First-principles data

| formula | space group | functional | remark | result |
|---|---|---|---|---|
| AlZr₄S₈ | #216 | r2SCAN | - | Al 3p orbital occupancy per atom 1.5; Zr 4d orbital occupancy per atom 2.8; S 3p orbital occupancy per atom 4.6; normalized first moment of the occupied S 3p projected density of states about EF -4.23 eV |
| BaRh₂Sn₃ | #63 | r2SCAN | - | reflectivity for light of wavelength 450 nm 46 %; reflectivity for light of wavelength 550 nm 43 %; reflectivity for light of wavelength 633 nm 46 %; reflectivity for light of wavelength 650 nm 47 % |
| Pt₂ZnIn | #123 | r2SCAN | - | average atomic basin volume of platinum from Bader analysis 19.3 Å³; average atomic basin volume of zinc from Bader analysis 10.2 Å³; average atomic basin volume of indium from Bader analysis 14.4 Å³ |
| CsRbMgSn | Amm2 | r2SCAN | - | a-axis electron effective mass 0.21 m_e; b-axis electron effective mass 0.32 m_e; me* along c 0.40 m_e |
| NaPbCrCl₆ | #163 | r2SCAN+U+rVV10 | - | chromium site moment 2.74 μ_B |
| Sc₂IrZn | #123 | r2SCAN | - | NN Sc–Ir separation 2.82 Å; NN Sc–Zn separation 2.82 Å |
| Na₃SmTm₂O₆ | #12 | r2SCAN shifted to the HSE06 gap | 4f levels left out | direct-transition absorption onset at α = 1 × 10⁴ cm⁻¹ 5.79 eV; computed absorption edge offset above Eg 0.00 eV; direct-transition absorption onset at α = 10 × 10⁴ cm⁻¹ 6.26 eV; direct contribution to the absorption coefficient at 589 nm 0.00 per μm; ideal solar conversion efficiency of a 0.5 micron thick PV cell without phonon-assisted absorption 0.0 % |
| Dion–Jacobson RbBiNb₂O₇ | - | r2SCAN | - | mean atomic volume 15 Å³ per atom |
| LiScNpS₄ | #74 | r2SCAN shifted to the HSE06 gap | - | long-wavelength refractive index 2.32; electronic contribution to the dielectric constant 5.38; refractive index n (λ = 589 nm) 2.46; long-wavelength birefringence 0.081; refractive-index anisotropy at 589 nm 0.112; direct-transition absorption onset at α = 1 × 10⁴ cm⁻¹ 2.83 eV |
| BaTiF₅ | #15 | r2SCAN+U | - | stiffness matrix element C46 -7.5 GPa |
| Nb2Ru5ZnB2 | P4/mbm | r2SCAN | - | B 2p orbital occupancy per atom 2.4; normalized first moment of the occupied B 2p projected density of states about EF -4.34 eV |
| Na₅TlSn₃ | #14 | r2SCAN | - | average net Bader charge per Na atom 0.79 e; average net Bader charge per Tl atom -0.81 e; average net Bader charge per Sn atom -1.05 e |
| Sc₃NiZn₂ | #123 | r2SCAN | metallic, and in good metals electrons carry most of the heat | electronic thermal conductivity from the Wiedemann–Franz law at 300 K 28 W/(m K); bulk-to-shear modulus ratio 1.94; compressional wave velocity 5.48 km/s; speed of sound (transverse waves) 3.03 km/s; vm 3.38 km/s; characteristic Debye temperature Θ 387 K; minimum lattice thermal conductivity κ_min 0.95 W/(m K) |
| ordered SrGa₁.₅Al₀.₅ | #69 | r2SCAN | - | formation enthalpy -0.5 eV/atom |
| CaRuRhC₂ | #119 | r2SCAN | - | reflectance dip wavelength 430 nm; reflectance R(λ_dip) 34 % |
| CoMn₂Te₄ | #12 | r2SCAN | - | D(EF) with spin-orbit interaction 0.37 per eV per atom |
| ZrTi₁₂Sn₃ | #47 | r2SCAN | - | partial DOS of Zr 4d states at EF per eV and Zr atom 0.82; partial DOS of Ti 3d states at EF per eV and Ti atom 1.06; partial DOS of Sn 5s states at EF per eV and Sn atom 0.019; partial DOS of Sn 5p states at EF per eV and Sn atom 0.14 |
| Zr3Cu4Ge2 | P-62m | r2SCAN | - | mean atomic volume 16 Å³ per atom |
| CdTcCl₆ | #162 | r2SCAN+rVV10 | - | E_hull 43 meV atom⁻¹; cohesive energy of the solid 3.12 eV/atom; D_calc 3.34 g cm⁻³ |
| C₁₀H₁₂Cl₂CuN₄O₂ | #2 | r2SCAN+rVV10 | - | N 2p orbital occupancy per atom 3.4; centroid of the occupied N 2p PDOS (E_VBM = 0) -5.16 eV; H 1s orbital occupancy per atom 0.6; centroid of the occupied H 1s PDOS (E_VBM = 0) -6.32 eV; Cl 3p orbital occupancy per atom 5.6; centroid of the occupied Cl 3p PDOS (E_VBM = 0) -1.37 eV |
| Rb4RhTeCl12 | P4/mmm | r2SCAN+rVV10 | - | magnetization 0.019 T; degree of spin polarisation at the Fermi energy -61 % |
| NaPbI₃ | #161 | r2SCAN+rVV10 | - | mean atomic volume 40 Å³ per atom |
| EuAu2AlSi | P4/nmm | r2SCAN | - | magnitude of CQ(Al) 1.45 MHz; highest-frequency Al NQR line 0.436 MHz; principal EFG component Vzz at the Si site 0.58 ×10²¹ V/m²; EFG asymmetry (Si) 0.00 |
| Cs6Au2OCl2 | C2/m | r2SCAN+rVV10 | - | magnitude of CQ(Cl) 0.688 MHz; highest-frequency Cl NQR line 0.374 MHz |